First-principles data

Calculations on a vacancy of Ge next to interstitial F in diamond-cubic Ge (space group Fd-3m) (at the measured lattice, charge -1, spin 1, about Cs symmetry, nucleus: Ge with 4 Ge at 2.45 to 2.47 Å, 4.17 Å from the atom with the most spin, mean of 2 alike) with PBEsol on HSE06 geometries (remark: the ground state is unsure; probably depends on the cell's size; not a gapped ground state in this method; the isotropic part lacks core polarization) yield a ⁷³Ge isotropic HF parameter a of -6.21 MHz and a ⁷³Ge axial hyperfine parameter b (defined by A∥ = a + 2b) of -0.81 MHz. With DD-PBE0 on HSE06 geometries, we obtain for Ga on Si's site next to a vacancy of Si in zinc-blende SiGe (space group F-43m) (an ordered alloy, charge 0, spin 1/2, about C1 symmetry, nucleus: Ge with 3 Si at 2.40 to 2.41 Å, with the most spin) (remark: the isotropic part lacks core polarization) a ⁷³Ge isotropic HF parameter a of -109 MHz and a ⁷³Ge axial hyperfine parameter b (defined by A∥ = a + 2b) of -15.3 MHz. With r2SCAN on HSE06 geometries, we obtain for substitutional Zn on the Ge site (ZnGe) in rutile GeO2 (charge -1, spin 1/2, about D2h symmetry, nucleus: Ge with 6 O at 1.84 to 1.93 Å, 2.87 Å from the atom with the most spin, mean of 2 alike) (remark: the isotropic part lacks core polarization) a ⁷³Ge isotropic HF parameter a of 10.4 MHz and a ⁷³Ge axial hyperfine parameter b (defined by A∥ = a + 2b) of -0.13 MHz.